{"formula": "TiVAl2", "sg": "P4/mmm", "case": "(110) surface, 7.7 Å film", "xc": "SevenNet-l3i5 (machine-learned potential)", "specific surface energy [J/m2]": 1.8}
{"formula": "Rh3Ni3MnTa", "sg": "Amm2, orthorhombic", "xc": "BEEF-vdW", "formation energy from the elements [eV atom⁻¹]": -0.3}
{"formula": "Ge7Si2C3", "sg": "Cm, monoclinic", "case": "neutral germanium vacancy (site 1 of 7), 36-atom supercell, elemental reference states", "xc": "DFT-r2SCAN", "formation energy E_f [eV]": 1.1}
{"formula": "Tl2PdClBr3", "sg": "Amm2", "case": "(010) surface, 15.2 Å film", "xc": "optB88-vdW", "E_vac − E_VBM [eV]": 5.3}
{"formula": "AgSrBaSb", "sg": "F-43m, cubic", "case": "neutral barium vacancy, 32-atom supercell, elemental reference states", "xc": "r2SCAN+D3(BJ)-ATM", "remark": "doubtful", "formation energy E_f [eV]": 2.9}
{"formula": "Zn6Ni", "sg": "Cmcm, orthorhombic", "case": "aluminum substituting for zinc (next to 2 Ni and 7 Zn), 1-in-24 replacement", "xc": "DFT-r2SCAN", "ΔE_sub [eV]": -0.4}
{"formula": "SnTe", "sg": "Pnma, orthorhombic", "case": "nanosheet, 3-layer stack", "xc": "DFT-HSE06", "E_vac − E_CBM [eV]": 3.5, "observed": "SnTe (cubic, Fm-3m): electron affinity 4.5 eV (298 K)"}
{"formula": "WNi2", "case": "(110) film, about 11 Å thick ({111} on the underlying cubic axes)", "xc": "DFT-HSE06", "E_vac − EF [eV]": 5.1}